| Formula | Method | Specific surface energy [J/m^2] |
|---|---|---|
| pyrite-type OsS<sub>2</sub> (100) | r2SCAN+rVV10 | 1.80 |